amorphous HfO2 with 6.7 OH per nm², reaction [C5H13O2Si]* + Ru(tmm)(CO)3 → [C5H13O2Si]Ru(tmm)(CO)2* + CO (Ru(tmm)(CO)3 = tricarbonyl(trimethylenemethane)ruthenium) at a full inhibitor layer of trimethoxy(propyl)silane (bound by Si(nPr)(OMe)3 + H* → SiC5H13O2* + CH4O; 2.5 per nm²), less one molecule per cell,, 1.19 nm² cell / r2SCAN+rVV10 (remark: not checked against measurements; one patch of a glass that a learned potential made) / reaction energy (from the separated reactants to the adsorbed products): 0.70 eV / reaction energy (from the separated reactants to the separated products): 0.87 eV
vacuum-separated ZrO2 (001) slab containing 6 cation planes and constructed from the non-centrosymmetric orthorhombic structure (space group Pca2_1), Ps along c, 1 × (F⁻ adsorbed on the + face, F replacing O on the − face) per cell of area 27 Å² / r2SCAN+rVV10 (remark: not checked against measurements) / change from the bulk in the spacing between cation layers 1 and 2 (counted from the polarization's positive face): -5.3 % / change from the bulk in the spacing between cation layers 2 and 3 (counted from the polarization's positive face): -0.8 % / change from the bulk in the spacing between cation layers 3 and 4 (counted from the polarization's positive face): -0.7 % / change from the bulk in the spacing between cation layers 4 and 5 (counted from the polarization's positive face): 0.4 % / change from the bulk in the spacing between cation layers 5 and 6 (counted from the polarization's positive face): -1.0 %
hydroxylated α-cristobalite SiO2(101) with 4.9 single silanols per nm², reaction O-H* + Ta(NMe2)5 → O-Ta(NMe2)4* + HNMe2 (first ligand exchange), slab model with a 1.63 nm² lateral cell / r2SCAN+rVV10 (remark: not checked against measurements) / adsorption energy before reaction (negative if bound): -0.93 eV / reaction energy (from the separated reactants to the separated products): -1.19 eV / reaction energy (from the separated reactants to the separated products, at the best site found): -1.55 eV / reaction energy (from the separated reactants to the adsorbed products, before desorption): -1.94 eV / desorption energy of the gaseous product: 0.76 eV
BHI2* → BHI* + I* on Mo(321) / optB88-vdW//rev-vdW-DF2 (remark: not checked against measurements) / reaction energy (each species adsorbed separately): -3.02 eV
HfCp(NMe2)3 adsorbed on amorphous Si3N4 with 4.3 NH2 and 4.3 NH per nm², molecularly adsorbed at 0.86 per nm² / r2SCAN+rVV10 (remark: one small patch, and a learned potential made the glass; the surface is metastable, as it has a lower form) / shortest nonbonded distance from adsorbate Hf to surface H: 3.24 Å / largest change in Hf-C bond length on adsorption: -0.040 Å / largest change in Hf-N bond length on adsorption: 0.022 Å / largest change in C-N bond length on adsorption: -0.012 Å
electron attachment to an isolated MoO(NH2)2 molecule with dissociation into neutral MoO(NH2) and the NH2⁻ anion / B2GP-PLYP-D3(BJ)//ωB97X-D3(BJ) (remark: not checked against measurements; a ground state's spin is unsure) / thermochemical threshold energy at 0 K: 3.08 eV
reaction Y(NH2)(g) + e⁻ → Y(g) + NH2⁺(g) + 2e⁻ / CCSD(T)//ωB97X-D3(BJ) (remark: not checked against measurements; an atom's spin-orbit lowering may be too small) / thermochemical threshold energy at 0 K: 15.48 eV
LaNi2Si (R-3m) / r2SCAN meta-GGA / lattice constant a (hexagonal axes): 3.985 Å / lattice constant c (hexagonal axes): 15.153 Å
amorphous indium gallium zinc oxide with an atomic ratio of In:Ga:Zn = 2:1:1, O atom (bonded to 1 In, 1 Ga and 1 Zn; 3.67 Å from the defect) at an O vacancy holding one H (charge +1; as H on metal; the missing O was bonded to 1 In, 1 Ga and 1 Zn; nearest metals Ga at 1.7 Å, Zn at 2.1 Å, In at 2.1 Å, In at 3.6 Å and In at 3.8 Å) / r2SCAN meta-GGA (remark: not checked against measurements; a learned potential made the glass; without the cell's charged background, about 0.2 eV higher per unit of positive charge; with the core hole its sign may differ) / initial-state O 1s binding-energy shift (relative to its element's mean in the defect-free film): -0.17 eV / initial-state O 1s binding-energy shift (relative to the same atom without the defect): 0.10 eV
a-Si2N2O with mixed termination (1.7 NH2 + 3.4 OH + 3.4 NH per nm²), reaction O-[C3H9Si]* + HfCl4 → O-HfCl3* + [C3H9Si]Cl at a full inhibitor layer of (dimethylamino)trimethylsilane (bound by SiMe3(NMe2) + H* → SiC3H9* + C2H7N; 2.5 per nm²), 1.18 nm² of surface per supercell / ωB97M-V//r2SCAN+rVV10 (remark: not checked against measurements; its edge-sharing tetrahedra may be unusually reactive; one patch of a glass that a learned potential made; the slab has a lower form) / transition-state energy (relative to the separated reactants): 1.13 eV / activation barrier (from the adsorbed state): 1.91 eV / reaction energy (from the separated reactants to the adsorbed products): 0.12 eV / reaction energy (from the separated reactants to the separated products): 0.74 eV
monoclinic IGZO (P2/m, no. 10), sulfur replacing oxygen, Ga and Zn ordered in rows, charge +1, spin 1/2, on the O site with 2 Ga and 2 Zn at a mean 2.03 Å, about Cs symmetry, nucleus: In with 6 O at 2.14 to 2.24 Å, 4.64 Å from the atom with the most spin, mean of 2 alike / PBEsol on HSE06 geometries (remark: this charge is never the stable one) / quadrupole coupling eQVzz/h of ¹¹⁵In: 195 MHz / net spin on the atom (in its Voronoi cell): 0.000 electrons
gas-phase reaction BiH2(NHtBu) → BiH + tBuNH2 / CCSD(T)//PBE0-D3(BJ) (remark: not checked against measurements; the products need a change of spin) / activation enthalpy at 298 K (one step): 136.9 kJ/mol
W–O bond cleavage in WO2(OH)-OWO2OH (a cluster model of WO3) by HF in aqueous solution, 3 additional explicit H₂O, etchant at 1 mol L⁻¹, path starting with binding of the new group at the metal center / ωB97M-V/SMD//B3LYP-D4 (remark: this method missed its lab check; the metal has fewer neighbors than in many solids, so may react far more easily than its film; the metal may hold too few waters; ωB97M-V's barriers on metals are below measured ones; forms with a further bridge, which can be much lower, were left out) / gas-phase electronic part of the Gibbs energy barrier at 25 °C: 45.5 kJ/mol / continuum solvation part of the Gibbs energy barrier at 25 °C: 8.0 kJ/mol / zero-point part of the Gibbs energy barrier at 25 °C: -6.0 kJ/mol / thermal enthalpy part of the Gibbs energy barrier at 25 °C: -1.7 kJ/mol / entropic (-TΔS) part of the Gibbs energy barrier at 25 °C: 0.7 kJ/mol
gaseous SiMeF2, name: difluoro(methyl)silicon / ωB97M-V//ωB97X-D3(BJ) / adiabatic electron affinity: 1.71 eV
gas-phase dissociative electron attachment e⁻ + Ta(O)Me → TaO⁻ + CH3 / r2SCAN-D4//ωB97X-D3(BJ) (remark: not checked against measurements) / thermochemical threshold energy at 0 K: 1.85 eV
RuH(PF3)* → Ru(PF3)* + H* on the Al-terminated RuAl(100) surface / harmonic transition-state theory on r2SCAN+rVV10//rev-vdW-DF2 (remark: the same calculation in rev-vdW-DF2 missed its lab check on barriers) / log10 of the forward rate constant in s⁻¹ (200 °C): 3.9 / log10 of the forward rate constant in s⁻¹ (300 °C): 5.4 / log10 of the forward rate constant in s⁻¹ (400 °C): 6.5 / log10 of the backward rate constant in s⁻¹ (300 °C, per site at unit coverages): 12.1
surface-bound SiH2SiH2 on silicon-terminated TaSi2(10-12) / rev-vdW-DF2 (remark: this method missed its lab check; an adsorbate has partly split) / formation energy (against SiH4(g) and H2(g)): -1.54 eV
the aqueous cleavage of the Si-Ge bond of SiH(GeH3)(OH)-GeH3 (a cluster model of SiGe) by water, 3 further explicit waters, in pure water, direct path with no adduct / ωB97M-V/SMD//B3LYP-D4 (remark: this method missed its lab check) / electronic energy of the reactant complex relative to the separated reactants: -36.8 kJ/mol / electronic energy of the first transition state relative to the separated reactants (Si-O forms, Si-Ge breaks and H transfer): 35.6 kJ/mol / electronic energy of the intermediate relative to the separated reactants (with the bond broken and a new group on the center): 16.9 kJ/mol / electronic energy of the second transition state relative to the separated reactants (H transfer): 20.9 kJ/mol / electronic energy of the product complex relative to the separated reactants: -108.8 kJ/mol
hexagonal aluminum nitride (P6_3mc, no. 186), Al primary knock-on atom (PKA), wurtzite, PKA bonded to 4 N, 192-atom supercell at 0 K, launched away from a bonded neighbor about 3° off that bond axis, 67° from the direction to a bonded neighbor, 72° from the c axis, impact parameter 1.3 Å with the Al atom 4.2 Å ahead, single trajectory at a PKA energy of 29.7 eV / PBEsol on r2SCAN geometries (remark: not checked against measurements) / potential energy over the perfect crystal's (at the trajectory's highest frame): 21.74 eV
HfSi (Pnma), 0.2 at.% excess Hf / RPBE + dilute-defect thermodynamics (remark: the same calculation in r2SCAN missed its lab check on diffusion in compounds) / effective activation energy at 300 °C of diffusion by the Si vacancy, formation plus migration (along a): 3.30 eV / effective activation energy at 300 °C of diffusion by the Hf antisite-vacancy pair, formation plus migration (along a): 2.99 eV / effective activation energy at 300 °C of diffusion by the Si interstitial, formation plus migration (along a): 7.35 eV
Ru_1 on monolayer WSe2, adsorption only, no surface reaction / rev-vdW-DF2 (remark: the same calculation in r2SCAN+rVV10 missed its lab check) / binding energy against the free atom (positive if bound): 2.52 eV
tetragonal Y:ZrO2 (space group P42/nmc) with 6.25% Y on the cation sublattice, 1.56% compensating vacancies on the O sublattice and sequential dopant filling of adjacent cation layers perpendicular to the polar phase's c axis, σ = 0, Zr30Y2O63 supercell / r2SCAN meta-GGA (remark: not checked against measurements) / calculated band gap (counting any defect levels): 4.5 eV
gas-phase reaction GeCl3(OtBu) → GeCl3(OH) + Me2C=CH2 / r2SCAN-D4//PBE0-D3(BJ) (remark: not checked against measurements) / activation enthalpy at 298 K (one step): 173.3 kJ/mol
amorphous In2O3, In atom (bonded to 5 O; to 6 O without the defect; 3.49 Å from the defect) at interstitial H (charge -1; as a hydroxyl; nearest metals In at 2.4 Å, In at 2.5 Å, In at 2.6 Å, In at 2.8 Å and In at 3.1 Å) / r2SCAN meta-GGA (remark: not checked against measurements; a learned potential made the glass; the structure isn't a minimum in HSE06; metals trap two of the electrons, and in HSE06 such forms are almost never as stable as charge +1; includes a lasting rearrangement of the glass; without the cell's charged background, about 0.2 eV higher per unit of positive charge; with the core hole its sign may differ) / initial-state In 1s binding-energy shift (relative to its element's mean in the defect-free film): 0.03 eV / initial-state In 1s binding-energy shift (relative to the same atom without the defect): 0.16 eV